First-principles data

[derived from AMSET without the carriers' screening of phonons (r²SCAN's bands fitted to HSE06's, with spin-orbit coupling), and from the phonons' Boltzmann equation (r²SCAN+rVV10)] Mg3SbN (Pm-3m, No. 221): p-type zT_max at 900 K with κ_lat extrapolated from 300 K = 0.303
[r²SCAN+rVV10] GeSiSe3 (C2/m, No. 12): formation energy = -0.34 eV per atom
[r²SCAN] CeGa2 (P6/mmm), (20-21) surface: work function = 3.84 eV
[Boltzmann equation in r²SCAN+rVV10] CuIn2AsTe2 (I-4m2, No. 119), temperature: 300: isotropically averaged lattice contribution to the thermal conductivity at room temperature (vdW-corrected r2SCAN) = 8.7 W/m·K, smallest eigenvalue of the κ_L tensor at room temperature (r2SCAN-BTE) = 6.62 W/m·K, κ_L anisotropy (max/min) at room temperature from the r²SCAN phonon BTE = 1.47, mean relative spectral width of the phonon modes at room temperature from Boltzmann transport theory at the r²SCAN level = 1.38 %, off-diagonal fraction κ_OD/κ_L at room temperature (BTE, r2SCAN) = 0.89 %